Compound; Space group; System; Functional; Remark; Result
Ga vacancy near the interface of Al2O3 on GaN(0001); -; 1.6 Å into the GaN from interface 2 (N-face (0001̄) GaN against Al₂O₃), site bonded to 4 N; TASK; "one site in one model; shallow levels aren't counted; the defect moves or rebonds away from this site"; "q(E_F = E_VBM), GaN 3 e; stable defect charge state at E_F = E_C of GaN -3 e"
the gas-phase dissociative electron attachment e⁻ + CF2=CFCH=CH2 → CF2CFCHCH + H⁻; -; parent molecule: 1,1,2-trifluoro-1,3-butadiene; CCSD(T)//ωB97X-D3(BJ); not checked against measurements; minimum energy thermochemically required for the reaction at 0 K 4.10 eV
lone tantalum atom on a free-standing one-layer InSe membrane with one missing Se atom in the top face; -; -; rev-vdW-DF2 on r²SCAN+rVV10 geometries; "the same calculation in r2SCAN+rVV10 missed its lab check; a lower state that displaces an atom of the sheet isn't counted"; "E_sheet + E_free atom − E_sheet+atom at the most stable site 5.04 eV; energy at the most stable site relative to an adatom on the pristine sheet -0.17 eV"
3C-SiC (F-43m) at a substitutional P doping level of 4.5×10²⁰/cm³ (0.926% of Si sites); -; periodically repeated neutral dopants, lattice constants fixed at the undoped r2SCAN values, no SOC; TASK on r²SCAN geometries; the same calculation in HSE06 missed its lab check; "m*_e,opt of the undoped host in the RBA at matched carrier density 0.308 m0; bare plasma energy for the same number of electrons in the rigid bands of the undoped host 1.42 eV"
beta-Si3N4; P63/m; Al on Si's site next to a vacancy of N, charge -1, spin 1/2, on the N site with 3 Si at a mean 1.73 Å, about Cs symmetry, nucleus: N with 3 Si at 1.72 to 1.76 Å, 1.76 Å from the atom with the most spin, mean of 2 alike; r²SCAN on HSE06 geometries; in a test radical the isotropic part was over 25% off the all-electron value; "isotropic part of the nitrogen-14 hyperfine tensor 17.6 MHz; ¹⁴N dipolar HFCC A_dip (A∥ = A_iso + 2A_dip) 2.16 MHz"
Rh(hfac)(CO)* dissociation to Rh(CO)* + hfac* on the (111) facet of rhodium; -; hfac: hexafluoroacetylacetonate; rev-vdW-DF2; this method missed its lab check; activation energy (E_a) relative to the adsorbed reactant state 0.66 eV
[Cr(OH)(H₂O)₅]²⁺(aq); -; octahedral quartet, three unpaired electrons; B3LYP-D4/C-PCM with 12 explicit outer waters; -; "d_avg(Cr–OH) 1.924 Å; mean Cr–O(water) bond distance 2.020 Å; ⟨n_HB⟩ donated to outer-shell waters 11; average number of solute–outer water hydrogen bonds with the solute as acceptor 3.3"
gas-phase dissociation ZnCl(dmae)⁺ (rearranged) → ZnCl + dmae⁺ (rearranged); -; dmae: 2-dimethylaminoethoxo; ωB97M-V//ωB97X-D3(BJ); not checked against measurements; D(0 K) 0.84 eV
gas-phase DEA reaction ReI₅ + e⁻ → ReI₄ + I⁻; -; -; ωB97M-V//ωB97X-D3(BJ); not checked against measurements; minimum energy thermochemically required for the reaction at 0 K -1.72 eV
clean (111) surface of copper; -; reaction HfCp(OMe)3 → Hf(OMe)3* + C5H5* (HfCp(OMe)3 = (cyclopentadienyl)trimethoxohafnium), 0.88 nm² slab cell, gas phase at 10 Pa; transition-state theory on optB88-vdW//r²SCAN+rVV10; "r2SCAN+rVV10 missed its lab check on sticking probabilities; crowded by its periodic images; with estimated vibrations"; "Arrhenius E_a of the reaction from the adsorbed state at 250 °C 0.79 eV; base-10 logarithm of the unimolecular rate constant from the adsorbed state in s⁻¹ at 250 °C 5.0; common logarithm of the rate coefficient for the reverse process (per second) at 250 °C 2.8; log10(r_fwd / s⁻¹) per site at 250 °C, reverse reaction neglected -1.7"
the gas-phase dissociative electron attachment e⁻ + SbMe2(SMe) → SbMe2 + SMe⁻; -; -; PBE0-D3(BJ)//ωB97X-D3(BJ); not checked against measurements; minimum energy thermochemically required for the reaction at 0 K 0.83 eV
amorphous indium gallium zinc oxide with an atomic ratio of In:Ga:Zn = 5:1:3; -; O atom (bonded to 2 In, 1 Ga and 1 Zn at 1.84 to 2.21 Å), sample 1, generated by quenching, no defect introduced; r²SCAN with semicore states; "such values missed their lab check; a learned potential made the glass"; C_Q(¹⁷O) -2.44 MHz
amorphous HfO₂ with 6.7 OH groups/nm²; -; "surface O atom (bonded to 2 H and Hf; donating an H bond to O; 1.2 Å below the adsorbate-free surface's top heavy atom) beside reacted Si(nPr)Cl3 (split into C3H7Cl2Si (on O) and Cl (on Hf)), adsorbed at a surface density of 0.84 × 10¹⁴ per cm²"; HSE06 ΔSCF on r²SCAN+rVV10 geometries; "its lab check passed, but had no case like this; one small patch, and a learned potential made the glass; other products may be lower"; "O 1s binding energy (referenced to the vacuum level of the adsorbate-free surface, calibrated to one measured line) 538.19 eV; ΔBE(O 1s) vs. the substrate peak 3.84 eV"
initially bare Mo(100), after adsorbing 10.1 Cl per nm²; -; reaction Cl(g) → Cl(surface), 0.79 nm² cell; r²SCAN+rVV10; "this method missed its lab check; r2SCAN+rVV10's magnetism here may be an artefact"; cumulative average reaction energy up to this coverage, starting from zero -4.36 eV
amorphous indium gallium zinc oxide with an atomic ratio of In:Ga:Zn = 1:1:4; -; mean spectrum of 8 random O atoms, non-defective cell, melt-quench realization 2, spectrum broadened by 1 eV, photon energies calibrated using the experimental ZnO peak; LAK with a full core hole on r²SCAN geometries; "such values missed their lab check; a learned potential made the glass"; "O K-edge XANES onset energy at σ = 0.25 Mb 532.09 eV; centre of gravity of the oxygen K-edge X-ray absorption spectrum over 528–548 eV 538.49 eV; O K-edge absorption peak energy (single peak) 534.4 eV"
hydroxylated (101) surface of α-cristobalite SiO₂, 4.9 OH nm⁻², all single silanols; -; "reaction O-SiMe2(NMe2)* + H2 → O-SiHMe2* + HNMe2 (co-reactant's ligand exchange; following O-H* + SiMe2(NMe2)2 → O-SiMe2(NMe2)* + HNMe2; the grafted Si is bonded to one O of the surface), 1.63 nm² supercell"; RPBE//r²SCAN+rVV10; r2SCAN+rVV10 missed its lab check on barriers; "ΔE‡ (from the adsorbed state) 2.11 eV; ΔE_TS with reactants at infinite separation as reference 2.13 eV; barrier for the back reaction of the adsorbed products 1.61 eV"
non-crystalline In-Zn oxide of metal composition In:Zn = 1:1; -; "O atom (bonded to 2 In and 2 Zn; 2.93 Å from the defect) at interstitial H (charge +1; as a hydroxyl; nearest metals Zn at 2.2 Å, Zn at 2.4 Å, Zn at 2.5 Å, In at 2.6 Å and In at 2.7 Å)"; DFT-r2SCAN; "not checked against measurements; a learned potential made the glass; includes a lasting rearrangement of the glass; without the cell's charged background, about 0.2 eV higher per unit of positive charge; with the core hole its sign may differ"; "initial-state oxygen 1s core-electron binding energy minus its mean value in the film without defects 0.13 eV; change in the atom's initial-state O 1s binding energy on introducing the defect -0.04 eV"
the product complex of the gas-phase silylation ZrCl4 + SiHCl3 → Zr(SiCl3)Cl3 + HCl; -; singlet; r²SCAN-D4//ωB97X-D3(BJ); not checked against measurements; relative enthalpy at 298 K (vs. separated reactants) 163.1 kJ mol⁻¹
reaction 3 TiSi(s) + Si3H8(g) → 3 TiSi2(s) + 4 H2(g); -; -; optB88-vdW//rev-vdW-DF2; not checked against measurements; "reaction energy from total electronic energies -0.50 eV; reaction free energy at 200 °C with each gas at 1 bar -2.01 eV; reaction free energy at 300 °C with each gas at 1 bar -2.28 eV; reaction free energy at 400 °C with each gas at 1 bar -2.57 eV"
diamond-cubic Ge; Fd-3m; vacancy of Ge next to interstitial O, at the measured lattice, charge -1, spin 1/2, about Cs symmetry, nucleus: Ge with 4 Ge at 2.45 to 2.48 Å, 6.5 Å from the atom with the most spin; r²SCAN on HSE06 geometries; "probably depends on the cell's size; sensitive to the k-mesh"; atomic spin population (Voronoi partitioning) 0.015 electrons
CoSi; P2₁3, no. 198; boron at an interstitial site (Bᵢ); LAK + defect scattering theory; "not checked against measurements; only the initial slope, as a whole at.% may add far less; may not be converged with the cell's size"; dρ_0/dc (c → 0) 890 μΩ cm per at.%
β-Ga2O3; C2/m; Mg on Ga's site next to a vacancy of O, charge +1, on the O site with 4 Ga at 1.87 to 2.08 Å and the Ga site with 6 O at 1.94 to 2.08 Å, atom: Mg with 5 O at 1.91 to 2.11 Å, part of the defect; PBEsol ΔSCF on r²SCAN geometries; "such values missed their lab check, which had only other elements; the frozen core may make Mg's shifts 10 to 20% too large"; Mg 2p binding energy minus that of magnesium substituting for gallium in charge state -1 1.03 eV
the reaction IrI2* → IrI* + I* on Al/Ir-terminated IrAl(110); -; -; optB88-vdW//rev-vdW-DF2; this method puts whole depositions too far uphill; energy change of the surface reaction, each species adsorbed on its own 0.40 eV
ligand-exchange intermediate for ZrF₄(g) + AlI₃(g) → ZrF₃I(g) + AlFI₂(g); -; singlet, both breaking and forming bonds present, off the reaction path; r²SCAN-D4//ωB97X-D3(BJ); not checked against measurements; relative enthalpy at 298 K (vs. separated reactants) -107.7 kJ mol⁻¹
InGaZnO₄; P2/m, no. 10; fluorine incorporated on the oxygen sublattice (FO), ordered cation sublattice, most stable configuration taken separately for each charge state; DFT-HSE06; not checked against measurements; "hydrostatic strain-induced shift in formation energy for charge state q = +1 at ΔV/V = -1.5%, with E_F at the valence band maximum 69 meV; hydrostatic strain-induced shift in formation energy for charge state q = +1 at ΔV/V = +1.5%, with E_F at the valence band maximum -72 meV; strain-induced shift in formation energy under -2% in-plane biaxial strain on (001), q = +1, E_F = E_VBM -104 meV; strain-induced shift in formation energy under +2% in-plane biaxial strain on (001), q = +1, E_F = E_VBM 87 meV; formation energy change ΔE_form at the VBM for defect charge +1 (uniaxial stress ∥ [100], -1% strain) -8 meV; formation energy change ΔE_form at the VBM for defect charge +1 (uniaxial stress ∥ [100], +1% strain) 7 meV"
gas-phase reaction P(NHtBu)3 → P(NH2)(NHtBu)2 + Me2C=CH2; -; -; transition-state theory on PBE0-D3(BJ); not checked against measurements; "common logarithm of the unimolecular rate coefficient in the high-pressure limit (s⁻¹), 200 °C -17.1; common logarithm of the unimolecular rate coefficient in the high-pressure limit (s⁻¹), 300 °C -11.7; common logarithm of the unimolecular rate coefficient in the high-pressure limit (s⁻¹), 400 °C -7.9"
amorphous Al₂O₃ with 7.2 OH/nm²; -; "reaction O-H* + Mo(MeCp)(CO)2(NO) → O-Mo(CO)2(NO)* + MeCpH (Mo(MeCp)(CO)2(NO) = dicarbonyl(methylcyclopentadienyl)(nitrosyl)molybdenum) at a full inhibitor layer of (dimethylamino)trimethylsilane (bound by SiMe3(NMe2) + H* → SiC3H9* + C2H7N; 2.7 per nm²), less one molecule per cell,, surface cell area 1.11 nm²"; ωB97M-V//r²SCAN+rVV10; "not checked against measurements; one patch of a glass that a learned potential made; the slab has a lower form"; "final-state energy with products adsorbed, relative to reactants at infinite separation 0.55 eV; overall energy change of reaction from isolated reactants to isolated products 1.29 eV"
tetragonal P42/nmc phase of ZrO₂ with Gd (6.25% of cation sites) and Ge (3.12% of cation sites), charge-balanced by vacancies on 1.56% of the O sublattice; -; unstressed, disorder represented by a single Zr₂₉Gd₂GeO₆₃ quasirandom cell; DFT-HSE06; the same calculation in r2SCAN+rVV10 missed its lab check; "average clamped static dielectric constant 36.0; smallest principal component of the clamped static dielectric tensor 21.5; intermediate principal clamped static permittivity ε^S 42.1; greatest principal value of the static relative permittivity tensor at zero strain change 44.4"
free-standing (001)-oriented anatase TiO₂ film (I41/amd, 2 cation layers thick); -; pristine surface; r²SCAN+rVV10; this method missed its lab check; (d_1,2 − d_bulk)/d_bulk for cation planes numbered from the surface (mean over both sides of the slab) -5.3 %
Al₃Sc(111) slab with one H atom substituted at the Al site 2.5 Å below its Al/Sc-terminated surface; -; H sits at the side of the vacancy, whose formation is included; BEEF-vdW on rescaled rev-vdW-DF2 geometries; "the same calculation in rev-vdW-DF2 missed its lab check on pure metals; metastable, as the impurity lies lower away from the site"; "substitution energy (H taken from gaseous ½ H2, Al returned to solid Al) 1.73 eV; impurity segregation energy, E(this site) − E(same site type 4.9 Å deep) -0.05 eV"
amorphous indium gallium zinc oxide with an atomic ratio of In:Ga:Zn = 2:2:1; -; "In atom (bonded to 6 O; 3.11 Å from the defect) at interstitial H (charge -1; as H on metal; nearest metals Ga at 1.5 Å, Ga at 2.5 Å, In at 2.6 Å, In at 3.0 Å and In at 3.1 Å)"; DFT-r2SCAN; "not checked against measurements; a learned potential made the glass; usually not the lowest form at this charge; includes a lasting rearrangement of the glass; without the cell's charged background, about 0.2 eV higher per unit of positive charge; with the core hole its sign may differ"; "initial-state indium 1s core-electron binding energy minus its mean value in the film without defects 0.22 eV; change in the atom's initial-state In 1s binding energy on introducing the defect -0.05 eV"
gas-phase reaction P(OiPr)3 → P(OH)(OiPr)2 + propene; -; -; PBE0-D3(BJ); -; "magnitude of the imaginary vibrational frequency at the first-order saddle point 1488 cm-1; TS C-H bond distance (cleaving bond) 1.263 Å; TS O-C bond distance (cleaving bond) 2.205 Å; internuclear distance of the partially formed O-H bond in the activated complex 1.441 Å"